DFT results

Q: What does r2SCAN with half a core hole give for an O atom (of a hydroxyl; neighbours Ga at 1.94 Å (which has 4 O), Zn at 2.19 Å (4 O), Zn at 2.21 Å (4 O); H at 0.989 Å; 0.99 Å from the defect) at interstitial H (charge +1; as a hydroxyl; nearest metals Ga at 2.4 Å, Ga at 2.6 Å, Zn at 2.7 Å, Zn at 2.9 Å and In at 3.2 Å) in amorphous InGaZnO4 of low density (4.75 g/cm³) (1 eV broadening, energy scale calibrated to ZnO's measured peak) (remark: not checked against measurements; a learned potential made the glass)?
A: The O K-edge absorption cross section at the 1st of 3 peaks is 0.94 Mb, the O K-edge XAS peak cross-section (peak 2 of 3) is 1.08 Mb and the O K-edge absorption cross section at the 3rd of 3 peaks is 1.39 Mb.